DFT results

At the HSE level, Ba4HfTiZr2O12 (I4/mmm) (remark: doubtful: it includes the strain energy of another functional's geometry) shows an energy relative to the composition-weighted average of Ba₂HfZrO₆ and Ba₂TiZrO₆ in their P4/mmm forms of -0.287 meV atom⁻¹.